- Pd₆InSb (P4/mmm, no. 123), neutral In_Sb, 32 atoms per supercell: r2SCAN+SOC density of states within about 0.4 eV of the Fermi level 0.546 states/eV per atom
- ordered Sn₀.₅Ge₀.₅Bi₂Te₄ (P2/m, no. 10): DFT (LDA) mean electron effective mass 0.12 m_e
- TaSn2PtSe8 (P3m1): rVV10 density of states within about 0.4 eV of the Fermi level 0.287 states/eV per atom
- ZrSnS4, neutral S-on-Sn antisite in a sheet, 36-atom cell, from the pure elements: DFT (LDA) (remark: doubtful: it includes the strain energy of another functional's geometry) formation energy 2.52 eV
- Ba₃Hf₂ZrO₉ (P-3m1, no. 164): sX-LDA computed widest gap near the Fermi level 4.665 eV, computed gap between filled and empty levels 4.665 eV
- CuSnBiTe₃ (P2₁/m, no. 11): DFT-r2SCAN shortest distance between two atoms 2.493 Å
- RuIn₃, film with its surfaces parallel to the (100) planes, around 7 Å in thickness: HSEsol+SOC (remark: doubtful: this k-mesh is coarse for a metal) work function 4.08 eV
- cryolite-type Na₃ScF₆, H_F (site 1 of 3), 1 of 24 replaced: DFT-HSE06 computed widest gap near the Fermi level 6.484 eV, computed gap between filled and empty levels 6.484 eV
- CuZnCdInS₄ (I-4, no. 82): DFT-PBEsol density 4.728 g/cm³, mean distance to the nearest neighbour 2.347 Å, lattice constant a 5.549 Å, lattice constant c 11.05 Å, mean distance from Cd to its 4 nearest neighbours 2.514 Å, mean distance from Zn to its 4 nearest neighbours 2.328 Å
- Mg6Pd2Cu (P-3m1): PBEsol+SOC density of states within about 0.4 eV of the Fermi level 0.338 states/eV per atom
- Ti₂W₃N₅ (P-6m2, no. 187), neutral V_W (site 1 of 2), 40 atoms per supercell: SCAN+rVV10 density of states within about 0.4 eV of the Fermi level 0.348 states/eV per atom
- PdSe2 (Pa-3), Lu substituting for Pd, 1 in 8: DFT-r2SCAN (remark: doubtful) substitution energy -2.71 eV
- In₃Au₂Sb₃P₂ (C2/m, no. 12): TM (remark: doubtful: it includes the strain energy of another functional's geometry) energy of mixing from In3Au2Sb5 and In3Au2P5 in the C2/m structure -9.630 meV/atom
- Ba₂P (Cmce, no. 64), Se_P, 1 of 8 replaced: DFT-PBEsol substitution energy -1.40 eV
- CsCl-type LaTl (Pm-3m, no. 221): r2SCAN+SOC computed band gap 0.00 eV
- B1 ScS, Pd_Sc, 1 of 16 replaced: MS-B86bl density of states within about 0.4 eV of the Fermi level 0.491 states/eV per atom